Crystal	Symmetry	System	Functional	Remark	Result
the gas-phase dissociation Nb(NtBu)(NEt2)3⁺ → Nb(NEt2)3⁺ (rearranged) + NtBu	-	-	ωB97M-V//ωB97X-D3(BJ)	not checked against measurements	E_diss at 0 K 3.74 eV
polar Pca2₁ phase of Hf0.5Zr0.5O2 with 6.25 cat.% Mn and compensating vacancies on 3.12% of O sites	-	zero external stress, random alloy modelled by one Hf15Zr15Mn2O62 SQS	r2SCAN+rVV10	-	Q_Bader(Mn), mean 1.50 e; Q_Bader(Hf), mean 2.72 e; Q_Bader(Zr), mean 2.68 e; Q_Bader(O), mean -1.36 e
reaction B(CF3)(g) + e⁻ → B(g) + CF3⁺(g) + 2e⁻	-	-	PBE0-D3(BJ)//ωB97X-D3(BJ)	not checked against measurements	thermochemical threshold at 0 K 12.27 eV
YAuPb	F-43m	r2SCAN structure	r2SCAN with spin–orbit coupling + Boltzmann transport with a constant relaxation time	the same calculation in r2SCAN missed its lab check on Hall coefficients for a constant mean free path; its Fermi surface is small, so slight doping could change this greatly; it has a gap, or nearly one, in some functional, so may be no metal; the mean Hall coefficient's sign depends on the scattering that is assumed	weak-field ordinary Hall coefficient at 295 K 69.3 ×10⁻¹⁰ m³/C